First-principles data

Task: estimate the r2SCAN+rVV10 result for TiMnNi2Be4 [I4/mmm].
Answer: largest site-resolved magnetic moment 2.88 Bohr magnetons, saturation magnetisation μ_0M_s 0.15 T, abs((N_↑ − N_↓)/(N_↑ + N_↓)) at EF 12 % and energy by which FM order is favored over the best competing order 41 meV per magnetic atom